MACE-MPA-0 (machine-learned potential) gives gallium aluminum antimonide (GaAl2Sb3) (P3m1) an atomic volume of 29.9 Å^3/atom. r2SCAN+rVV10 gives tantalum niobium nitride (TaNb2N3) (Immm) (at 4 GPa) a DOS near E_F (about ±0.2 eV) of 0.435 states/eV per atom. PBEsol predicts that magnesium aluminum hafnium oxide (MgAl2HfO6) (R32) has a ΔE_f of -3.01 eV atom⁻¹. PBEsol predicts that a nanosheet of stannous oxide has an ionization potential (IP) of 5.41 eV. PET-OMAD-S (machine-learned potential) gives yttrium scandium aluminum nitride (Y3Sc2Al3N8) (Cm) a ΔE_f of -1.55 eV atom⁻¹. PBEsol gives Co2SSb2O (Pm) (+1.5% biaxial strain in the (010) plane, other dimensions held) (remark: doubtful) a DOS near E_F (about ±0.2 eV) of 0.264 states/eV per atom. r2SCAN predicts that intermetallic Au2CuSn3 (C2/m) (-3.6% biaxial strain in the (100) plane) has a calculated E_gap of 0.00 eV. GFN1-xTB (tight binding) predicts that HfSi5N8 (R-3m) has a calculated minimum direct band gap of 1.509 eV. SevenNet-l3i5 (machine-learned potential) predicts that zirconium titanium silicide (ZrTi3Si4) (Pmmm) (+2% uniaxial strain along [100], other dimensions held) has an E_strained − E_unstrained of 2.403 meV atom⁻¹ and a uniaxial stress (tension positive) of 2.397 GPa. PBEsol gives intermetallic InGaBi2 (R3m) a crystal density of 7.191 g/cm³, a mean nearest-neighbour distance of 2.784 Å, a unit cell dimension a of 4.610 Å, a lattice parameter c of 22.68 Å and an average Bi-site bond length (4 nearest neighbors) of 2.829 Å. HSE06 predicts that titania (P6222) has a calculated minimum direct band gap of 5.147 eV. In experiments on TiO2 (anatase, I41/amd), the smallest direct gap is 3.5 eV. r2SCAN predicts that Nb2CGa MAX phase (P63/mmc) has an atomic volume of 14.4 Å^3/atom. PBE0@PBE gives Mg2GaAl3O8 (Cm) a calculated minimum direct band gap of 5.845 eV. r2SCAN predicts that bcc strontium has a DOS near E_F (about ±0.2 eV) of 1.477 states/eV per atom, a ⟨v_F⟩ of 2.979 10⁵ m/s, a shear modulus (VRH average) of 3.32 GPa, a Hill Young's modulus E_H of 9.02 GPa, an elastic stiffness c11 of 11.00 GPa and an elastic stiffness c12 of 10.52 GPa. In the lab, Sr (Fm-3m) shows a Young's modulus of 15.7 GPa. In the lab, Sr (α (A1), Fm-3m) shows a shear modulus of 6.03 GPa (298 K). PBEsol gives a nanosheet of Nb2WMoS6Se2 (-0.75% biaxial strain in its plane) a DOS near E_F (about ±0.2 eV) of 0.570 states/eV per atom, an E_strained − E_unstrained of 1.856 meV atom⁻¹ and an average in-plane stress (tensile positive) of -1.159 N/m. MS2 predicts that intermetallic TiMoRu2 (P4/mmm) has a DOS near E_F (about ±0.2 eV) of 0.685 states/eV per atom and a ⟨v_F⟩ of 4.632 10⁵ m/s.